Computed values

α-cristobalite SiO2 cut along the (101) plane and hydroxylated to 4.9 Q³ Si–OH groups per nm², etch step (*O)3Sn(OH) + HCl(g) → (*O)3SnCl + H2O(g) (HCl replacing OH; Sn in place of the reacting Si atom), A_cell = 1.63 nm²
functional: HSE06-D3(BJ)//r2SCAN+rVV10
remark: the saddle covers only a later part of the step
calculated band gap of the thin slab at the transition state, including surface states: 5.62 eV

silicon (111) with a full monolayer of CH3, one on each top-layer atom, etch step (*Si)3Si(CH3) + H2O(g) + H2O(g) → (*Si)2Si(CH3)(OH) + *SiH + H2O(g) (H2O breaking the Si-Si back bond, with a second H2O as the proton's relay), A_cell = 1.15 nm²
functional: r2SCAN+rVV10
remark: its k-points omit Γ, so the gap may be too wide
calculated electronic band gap of the thin slab prior to the step, with surface states included: 1.38 eV
calculated band gap E_g of the thin slab after reaction (surface states included, any gas-phase product removed): 1.45 eV

bare (0001) surface of β-Si3N4, etch step CCl4(g) → CCl3 (near the surface, with no covalent bond to it) + Cl (on 1 Si), where the CCl3 is held as a cation (CCl4 breaking its C-Cl bond), A_cell = 1.50 nm²
functional: HSE06-D3(BJ)//r2SCAN+rVV10
remark: its electronic state is in doubt; the surface is metastable, as it has a lower form
calculated gap between the highest occupied and lowest unoccupied levels of the thin slab with adsorbed products, including surface states: 0.14 eV